Zn(NO3)2 (R-3, no. 148) by hybrid DFT (HSE06) → calculated smallest direct gap 5.19 eV
InGe2Se (P3m1, no. 156) by HSE06+D3 → calculated smallest direct gap 0.86 eV, calculated energy gap including spin-orbit interaction 0.83 eV, crystallographic density Dx 5.59 g/cm3, energy above the convex hull of competing phases 8 meV/atom
Tl2Zn3Se4 (P2/c, no. 13) by hybrid DFT (HSE06) → calculated smallest direct gap 2.26 eV
Li3Pb2Lu3Te8 (P2/m, no. 10) by hybrid DFT (HSE06) → calculated smallest direct gap 1.60 eV